Computed values

r2SCAN ΔSCF on HSE06 geometries gives a Ga atom (bonded to 4 O at 1.80 to 2.03 Å; 2.8 Å from the defect's centre; 3.5 Å into the amorphous InGaZnO4 from the interface) at an O vacancy with 2 N in place of 2 O beside it (charge +5; spin moment 1 μB; 1.4 Å into the amorphous InGaZnO4 from the interface) in a stack of amorphous SiO2 on amorphous InGaZnO4 (remark: atoms' shifts narrowly missed their lab check; one small model of the interface; the mean of any spin-split line; includes a wider rearrangement of the stack; an unsure alignment; atoms move off their sites; the defect has rebonded away from its first site) a defect-induced shift in the Ga 2p binding energy of the same atom of 1.38 eV.
PBEsol ΔSCF on r2SCAN+rVV10 geometries gives an O atom (in C12H21O5Ti; bonded to C and Ti; accepting an H bond from O; one of 2 alike) of the adsorbed product of the step O-Ti(C5Me5)(OMe)2* + O3 → O-Ti(OMe)2(C5Me5O3)* (earlier: Ti(C5Me5)(OMe)3 binds at O-H and loses OMe as MeOH) on SiO2(101) (α-cristobalite, single SiOH: 4.9 nm⁻²) (θ = 0.61 nm⁻²) (remark: not checked against measurements; the product may have lower forms) a core-level O 1s binding-energy shift (relative to O bonded to C and Ti in gaseous Ti(C5Me5)(OMe)3) of 0.90 eV.